Computed values

According to EAM (force field), hexagonal close-packed aluminum (initial structure: hcp) has a bulk modulus of 82 GPa. As measured, Al (Fm-3m) has a bulk modulus of 75 GPa (pure, soft).

According to mBJ, trigonal BiAlO$_{4}$ in P3$_{1}$21 has a calculated E$_{gap}$ of 2.64 eV.